Simulation summary

Within r2SCAN+rVV10, MoSi$_2$(110) on a NaYS$_2$(0001) substrate is found to have a shortest distance across of 2.83 Å and an interface dipole of 1.31 eV. Within r2SCAN+rVV10, Ni$_3$Sn$_4$(100) on a MgSiAs$_2$(110) substrate is found to have a shortest distance across of 2.30 Å and an interface dipole of -0.464 eV. As(0001) on a KF(100) substrate, fit 2 was studied in r2SCAN+rVV10, where its shortest distance across equals 3.40 Å and its interface dipole equals 0.306 eV. Within r2SCAN+rVV10, Pm-3m NiAl(111) on P21/m Zn3Mo2O9(001) is found to have a shortest distance across of 1.79 Å and an interface dipole of -0.0207 eV. Pt(110) on a Cu$_3$TaTe$_4$(110) substrate was studied in r2SCAN+rVV10, where its shortest distance across equals 2.48 Å and its interface dipole equals 0.313 eV. Within r2SCAN+rVV10, Fm-3m Ir(110) on Pnnm InS(100) is found to have a shortest distance across of 2.23 Å and an interface dipole of -0.635 eV. PdCu$_3$(110) on a SrIn$_2$P$_2$(0001) substrate was studied in r2SCAN+rVV10, where its shortest distance across equals 2.58 Å and its interface dipole equals 0.0285 eV. P42/mnm MoO2(100) on R-3m KPrTe2(10-14) was studied in r2SCAN+rVV10, where its shortest distance across equals 2.28 Å and its interface dipole equals 0.832 eV. Fm-3m Ag(100) on Fm-3m LiBr(100) was studied in r2SCAN+rVV10, where its shortest distance across equals 2.98 Å and its interface dipole equals 0.542 eV. CuAl(001) on a CuAlTe$_2$(110) substrate, fit 2 was studied in r2SCAN+rVV10, where its shortest distance across equals 2.49 Å and its interface dipole equals 0.0420 eV. Within r2SCAN+rVV10, cubic C(110) on a Cu$_2$ZnSiTe$_4$(110) substrate is found to have a shortest distance across of 1.99 Å. Within r2SCAN+rVV10, Fm-3m PbS(100) on P4mm PbTiO3(210) is found to have a shortest distance across of 2.33 Å and an interface dipole of 0.194 eV.